First-principles data

At the HSE06 hybrid DFT level, tetragonal LiSr₂Nb₃O₁₀ (lithium strontium niobium oxide) [I4̄m2] shows a net magnetization of 0.0 μB per atom.
According to r2SCAN+U, tetragonal Cs₂V₅O₁₃ (cesium vanadium oxide) [I4mm] has a net magnetization of 0.0 μB per atom.
According to r2SCAN meta-GGA, A15 AuTi₃ has a net magnetization of 0.0 μB per atom.
According to HSE06 hybrid DFT, orthorhombic ScVO₃ (scandium vanadium oxide) [Pnma] has a net magnetization of 0.0 μB per atom.
At the r2SCAN meta-GGA level, rhombohedral CaPb₂Sb₂ (calcium lead antimonide) [R3̄m] shows a net magnetization of 0.0 μB per atom.
According to r2SCAN+U, triclinic Ni₅Se₄O₁₂Br₂ [P1̄] has a net magnetization of 0.0 μB per atom.
According to r2SCAN meta-GGA, triclinic Ba₃P₂Se₄O₄ [P1̄] has a net magnetization of 0.0 μB per atom.
At the r2SCAN+rVV10 level, triclinic NaGdCl₄ (sodium gadolinium chloride) [P1̄] (remark: the magnetic order is undecided) shows a net magnetization of 0.0 μB per atom.